Calculated properties

amorphous In-Ga oxide (In:Ga = 3:1), In atom (bonded to 5 O; 3.89 Å from the defect) at an O vacancy (charge +2; the missing O was bonded to 2 In and 1 Ga; nearest metals Ga at 2.3 Å, In at 2.5 Å, In at 2.5 Å, Ga at 2.6 Å and In at 2.9 Å); r²SCAN (remark: not checked against measurements; a learned potential made the glass; without the cell's charged background, about 0.2 eV higher per unit of positive charge; with the core hole its sign may differ); In 1s BE shift (initial state only) vs. mean In BE of the defect-free film: 0.20 eV; initial-state In 1s core-level binding energy shift relative to the same atom in the defect-free structure: 0.25 eV
amorphous ternary oxide containing indium and zinc in a mole ratio of 5 to 1, In atom (bonded to 5 O; 2.86 Å from the defect) at an O vacancy (charge +2; the missing O was bonded to 2 In and 1 Zn; nearest metals Zn at 2.3 Å, In at 2.5 Å, In at 2.9 Å, Zn at 3.2 Å and In at 3.2 Å); r²SCAN (remark: not checked against measurements; a learned potential made the glass; without the cell's charged background, about 0.2 eV higher per unit of positive charge; with the core hole its sign may differ); In 1s BE shift (initial state only) vs. mean In BE of the defect-free film: 0.15 eV; initial-state In 1s core-level binding energy shift relative to the same atom in the defect-free structure: 0.27 eV
amorphous ternary oxide containing indium and zinc in a mole ratio of 2 to 1, In atom (with a share of the trapped electrons; neighbours O at 2.12, 2.15, 2.18 and 2.22 Å; nearest metal In at 2.78 Å; 1.96 Å from the defect) at an O vacancy (charge 0; the missing O was bonded to 3 In; nearest metals In at 1.9 Å, In at 2.0 Å, In at 2.5 Å, Zn at 3.0 Å and Zn at 3.1 Å); r²SCAN (remark: not checked against measurements; a learned potential made the glass; with the core hole its sign may differ); In 1s BE shift (initial state only) vs. mean In BE of the defect-free film: 0.05 eV; initial-state In 1s core-level binding energy shift relative to the same atom in the defect-free structure: 0.41 eV
a-In–Ga–Zn–O with cation ratio In:Ga:Zn = 2:3:1, In atom (bonded to 5 O; 2.74 Å from the defect) at interstitial H (charge +1; as a hydroxyl; nearest metals Ga at 2.6 Å, Zn at 2.6 Å, In at 2.7 Å, In at 2.7 Å and In at 2.7 Å); r²SCAN (remark: not checked against measurements; a learned potential made the glass; the structure isn't a minimum in HSE06; includes a lasting rearrangement of the glass; without the cell's charged background, about 0.2 eV higher per unit of positive charge; with the core hole its sign may differ); In 1s BE shift (initial state only) vs. mean In BE of the defect-free film: -0.02 eV; initial-state In 1s core-level binding energy shift relative to the same atom in the defect-free structure: -0.15 eV